compound & system & theory & remark & result \\
\hline
amorphous HfO2 with 6.7 OH per nm², carrying the product of O-H* + Ru(PhEt)(Et-chd) → O-Ru(PhEt)(Et-chd·H)* & reaction Ru(PhEt)(Et-chd·H)* + H2 → RuH(PhEt)(Et-chd·H)* + H* (with that H on an atom that held the fragment), 1.19 nm² cell, gas at 10 Pa & transition-state theory on HSE06-D3(BJ)//r2SCAN+rVV10 & not checked against measurements; a lower path may exist; one patch of a glass that a learned potential made; the precursor's own reaction is doubtful; with estimated vibrations & log10 of the rate constant of the reaction from the adsorbed state in s⁻¹ (250 °C) 1.9 \\
clean Cu(111) & reaction [C5H4N]* + HfCp2Me2 → Me* + [C5H4N]Hf(C5H5)2Me* (HfCp2Me2 = bis(cyclopentadienyl)dimethylhafnium) at a full inhibitor layer of pyridine (bound by pyridine → C5H4N* + ½ H2; 4.7 per nm²), 1.48 nm² slab cell, gas phase at 10 Pa & transition-state theory on optB88-vdW//r2SCAN+rVV10 & not checked against measurements; from a constrained structure, not a true saddle; with estimated vibrations & log10 of the rate constant of the reaction from the adsorbed state in s⁻¹ (250 °C) -38.2 \\
clean W(110) & reaction [C5H7O2]* + Mo(C6H6)2 → [C5H7O2]Mo(C6H6)* + C6H6 at a full inhibitor layer of acetylacetone (enol) (bound by Hacac → C5H7O2* + ½ H2; 2.7 per nm²), 1.48 nm² slab cell, gas phase at 10 Pa & transition-state theory on rev-vdW-DF2//r2SCAN+rVV10 & not checked against measurements; from a constrained structure, not a true saddle; with estimated vibrations & log10 of the rate constant of the reaction from the adsorbed state in s⁻¹ (250 °C) -6.8 \\
amorphous Al2O3 with 7.2 F per nm² & reaction HfCl4 → HfCl3* + Cl* at a full inhibitor layer of (dimethylamino)trimethylsilane (bound by SiMe3(NMe2) → SiMe3(NMe2)*; 0.9 per nm²), 1.11 nm² cell, gas at 10 Pa & transition-state theory on HSE06-D3(BJ)//r2SCAN+rVV10 & not checked against measurements; from a constrained structure, not a true saddle; one patch of a glass that a learned potential made; the slab has a lower form; with estimated vibrations & log10 of the rate constant of the reaction from the adsorbed state in s⁻¹ (250 °C) 6.5 \\
methylated amorphous SiO2 (a model of SiOCH), with 2.8 Si-CH3 and 1.4 OH per nm², carrying the product of O-H* + CoCp2 → O-Co(C5H5)* + CpH & reaction Co(C5H5)* + H2 → CoH(C5H5)* + H* (with that H on an atom that held the fragment), 1.45 nm² cell, gas at 10 Pa & transition-state theory on optB88-vdW//r2SCAN+rVV10 & not checked against measurements; a spin crossing wasn't calculated; one patch of a glass that a learned potential made; the precursor's own reaction is doubtful; the slab may have a lower form; with estimated vibrations & log10 of the rate constant of the reaction from the adsorbed state in s⁻¹ (250 °C) 5.6 \\
clean Ru(0001) & reaction [C5H14NSi]* + RuCpEt(CO)2 → Et* + [C5H14NSi]Ru(C5H5)(CO)2* (RuCpEt(CO)2 = dicarbonyl(cyclopentadienyl)(ethyl)ruthenium) at a full inhibitor layer of (dimethylamino)trimethylsilane (bound by SiMe3(NMe2) → SiC5H14N* + ½ H2; 1.9 per nm²), 1.57 nm² slab cell, gas phase at 10 Pa & transition-state theory on optB88-vdW//r2SCAN+rVV10 & not checked against measurements; from a constrained structure, not a true saddle; with estimated vibrations & log10 of the rate constant of the reaction from the adsorbed state in s⁻¹ (250 °C) -18.5 \\
amorphous WO₃ with an OH density of 4.1 nm⁻², as a model of native W oxide & reaction O-[C5H13O2Si]* + MoO2Cl2 → O-MoO2Cl* + [C5H13O2Si]Cl at a full inhibitor layer of trimethoxy(propyl)silane (bound by Si(nPr)(OMe)3 + H* → SiC5H13O2* + CH4O; 2.0 per nm²), 1.46 nm² slab cell, gas phase at 10 Pa & transition-state theory on rev-vdW-DF2//r2SCAN+rVV10 & not checked against measurements; an unconfirmed saddle; one patch of a glass that a learned potential made; with estimated vibrations & log10 of the rate constant of the reaction from the adsorbed state in s⁻¹ (400 °C) 0.0 \\
amorphous InGaZnO4 with 6.9 OH per nm² & reaction HfCl4 → HfCl3* + Cl* at a full inhibitor layer of butanethiol (bound by BuSH + OH* → C4H9S* + H2O; 5.2 per nm²), 1.16 nm² cell, gas at 10 Pa & transition-state theory on optB88-vdW//r2SCAN+rVV10 & not checked against measurements; a surface atom is drawn up, over an unknown barrier; from a constrained structure, not a true saddle; one patch of a glass that a learned potential made; the slab has a lower form; the top may be a constrained point on the way into the layer; with estimated vibrations & log10 of the rate constant of the reaction from the adsorbed state in s⁻¹ (250 °C) 2.9 \\
hydroxylated m-ZrO₂(1̄11) with 4.5 × 10¹⁴ bridging OH/cm² & reaction O-H* + Ru(EtCp)(NC4H4) → O-Ru(NC4H4)* + EtCpH (Ru(EtCp)(NC4H4) = (ethylcyclopentadienyl)(pyrrolyl)ruthenium), 1.33 nm² slab cell, gas phase at 10 Pa & transition-state theory on HSE06-D3(BJ)//r2SCAN+rVV10 & r2SCAN+rVV10 missed its lab check on sticking probabilities; a higher saddle may lie on the way & log10 of the rate constant of the reaction from the adsorbed state in s⁻¹ (250 °C) -7.0 \\
bare TiN(100) & reaction MoCl5 → MoCl5* (between the inhibitors) at a full inhibitor layer of benzenethiol (bound by PhSH → C6H5S* + ½ H2; 2.8 per nm²), 1.78 nm² cell, gas at 10 Pa & transition-state theory on rev-vdW-DF2//r2SCAN+rVV10 & not checked against measurements; a lower path may exist; from a constrained structure, not a true saddle; the inhibitors move aside, over an unknown barrier; the top may be a constrained point on the way into the layer; with estimated vibrations & log10 of the rate constant of the reaction from the adsorbed state in s⁻¹ (400 °C) -0.7 \\
amorphous MoO₃ with an OH density of 4.1 nm⁻², as a model of native Mo oxide & reaction O-H* + Mo(PhEt)2 → O-Mo(PhEt)(PhEt·H)* (Mo(PhEt)2 = bis(ethylbenzene)molybdenum), 1.46 nm² slab cell, gas phase at 10 Pa & transition-state theory on rev-vdW-DF2//r2SCAN+rVV10 & this method missed its lab check on sticking probabilities; a higher saddle may lie on the way; a lower path may exist; one patch of a glass that a learned potential made; other bonds change too; with estimated vibrations & log10 of the rate constant of the reaction from the adsorbed state in s⁻¹ (250 °C) -3.1 \\
hydroxylated w-ZnO(0001) with 5.6 bridging OH nm⁻² & reaction O-[C3H9Si]* + Ru(EtCp)2 → O-Ru(EtCp)* + [C3H9Si]EtCp (Ru(EtCp)2 = bis(ethylcyclopentadienyl)ruthenium) at a full inhibitor layer of (dimethylamino)trimethylsilane (bound by SiMe3(NMe2) + H* → SiC3H9* + C2H7N; 2.8 per nm²), less one molecule per cell,, 1.44 nm² slab cell, gas phase at 10 Pa & transition-state theory on HSE06-D3(BJ)//r2SCAN+rVV10 & not checked against measurements; from a constrained structure, not a true saddle; the polar slab has an unscreened field; with estimated vibrations & log10 of the rate constant of the reaction from the adsorbed state in s⁻¹ (250 °C) -38.2 \\
amorphous Si₂N₂O substrate exposing 1.7 NH₂, 3.4 OH and 3.4 NH sites per square nanometer & reaction N-H* + Mo(PhEt)2 → N-Mo(PhEt)(PhEt·H)* (Mo(PhEt)2 = bis(ethylbenzene)molybdenum), 1.18 nm² slab cell, gas phase at 10 Pa & transition-state theory on rev-vdW-DF2//r2SCAN+rVV10 & this method missed its lab check on sticking probabilities; a lower path may exist; crowded by its periodic images; its edge-sharing tetrahedra may be unusually reactive; one patch of a glass that a learned potential made; the slab has a lower form; with estimated vibrations & log10 of the rate constant of the reaction from the adsorbed state in s⁻¹ (250 °C) -8.2 \\
non-crystalline Si₃N₄ with 4.3 surface NH₂ and 4.3 surface NH per square nanometer & reaction N-[C6H12BO2]* + Hf(NMe2)4 → N-Hf(NMe2)3* + [C6H12BO2]NMe2 (Hf(NMe2)4 = tetrakis(dimethylamido)hafnium) at a full inhibitor layer of pinacolborane (bound by HBpin + H* → BC6H12O2* + H2; 1.7 per nm²), less one molecule per cell,, 1.16 nm² slab cell, gas phase at 10 Pa & transition-state theory on optB88-vdW//r2SCAN+rVV10 & not checked against measurements; crowded by its periodic images; its edge-sharing tetrahedra may be unusually reactive; one patch of a glass that a learned potential made; the slab has a lower form; with estimated vibrations & log10 of the rate constant of the reaction from the adsorbed state in s⁻¹ (250 °C) -10.2 \\
Si₀.₅Ge₀.₅(100) surface with each dimer's Si bearing OH and its Ge bearing H, on alternate sides of the dimer row & reaction O-[C3H9Si]* + Hf(NMe2)4 → O-Hf(NMe2)3* + [C3H9Si]NMe2 (Hf(NMe2)4 = tetrakis(dimethylamido)hafnium) at a full inhibitor layer of (dimethylamino)trimethylsilane (bound by SiMe3(NMe2) + H* → SiC3H9* + C2H7N; 3.3 per nm²), less one molecule per cell,, 1.22 nm² slab cell, gas phase at 10 Pa & transition-state theory on ωB97M-V//r2SCAN+rVV10 & not checked against measurements; from a constrained structure, not a true saddle; one random arrangement of the alloy; with estimated vibrations & log10 of the rate constant of the reaction from the adsorbed state in s⁻¹ (250 °C) -13.4 \\
0.50 ML O/Mo(110) in the (2×1) phase (3-fold hollow sites) & reaction [C6H5N]H* + Ru(EtCp)2 → [C6H5N]Ru(EtCp)* + EtCpH (Ru(EtCp)2 = bis(ethylcyclopentadienyl)ruthenium) at a full inhibitor layer of aniline (bound by aniline → C6H6N* + ½ H2; 3.9 per nm²), 1.82 nm² slab cell, gas phase at 10 Pa & transition-state theory on rev-vdW-DF2//r2SCAN+rVV10 & not checked against measurements; from a constrained structure, not a true saddle; with estimated vibrations & log10 of the rate constant of the reaction from the adsorbed state in s⁻¹ (250 °C) -42.4 \\